Task: estimate the PBEsol ΔSCF on r²SCAN+rVV10 geometries result for a surface Zr atom (bonded to 6 O, and to N of the adsorbate; 0.8 Å below the adsorbate-free surface's top heavy atom) beside reacted Ta(NtBu)(NEt2)3 (split into C12H29N3Ta (on O and Zr) and C4H10N (on Zr)) on bare monoclinic ZrO2(-111) (coverage 0.56 per nm²) (remark: its lab check passed, but had no case like this; its calibration, in a metal, may not carry over; other products may be lower; less sure for a transition metal in a compound).
Answer: Zr 3d5/2 core ionization energy (relative to the vacuum level of the surface with no adsorbate, calibrated using one experimental peak) 186.54 eV